Computed values

We ran r2SCAN meta-GGA on a neutral N vacancy (site 6 of 8) in In3Ga2Al3N8 [P3m1] (48-atom cell, from the pure elements) and found that its formation energy is 3.39 eV. We ran DFT (PBEsol) on a (111) slab of diamond (C) (hydrogen-terminated film, 10.3 Å thick) and found that its EA is 0.77 eV. We ran DFT (PBEsol) on a neutral Nb vacancy in A15 Nb3Pt [Pm-3n] (32-atom cell, Nb-rich) and found that its formation energy is 2.46 eV. When C3 Ta2 Zr1 [No. 164] is calculated with PET-OMat-S (machine-learned potential), the mean atomic volume is 11.8 Å³/atom. When the (010) surface of FeB-type TiSi [Pnma] (5.4 Å film) is calculated with PET-OMat-S (machine-learned potential), the surface formation energy is 1.86 J/m². When an atomically thin sheet of O1 Tl2 [No. 166] (2 monolayers) is calculated with HSE03, the calculated minimum direct band gap is 1.215 eV. When Sb substituting for S (site 1 of 3) in TaMoS3Se [P3m1] (1 in 12) is calculated with r²SCAN+rVV10, the density of states N(E) averaged over approximately E_F ± 0.4 eV is 0.313 states/eV per atom. When O6 Sn1 Sr2 Zr1 [No. 225] is calculated with HSE06 hybrid DFT, the calculated band gap is 6.18 eV. When an atomically thin sheet of Nb2 Se6 Ta1 [No. 12] (2 monolayers) is calculated with PBE+D3(BJ), the workfunction is 5.09 eV. We ran DFT-LDA on a (001)-oriented In1 N2 Y1 surface [No. 141] (thickness t = 9.3 Å) (remark: doubtful) and found that its workfunction is 4.10 eV. We ran HSE06 hybrid DFT on an atomically thin sheet of 1T-HfS2 [No. 164] (4 monolayers) and found that its calculated minimum direct band gap is 2.760 eV. When V_Se⁰ (site 1 of 3) in Nb2 S5 Se3 W2 [No. 156] (36-atom host supercell) is calculated with PBE+D3(BJ), the average displacement of first-nearest-neighbor atoms away from the defect site is 0.151 angstrom and the maximum host-atom displacement Δr_max is 0.397 angstrom.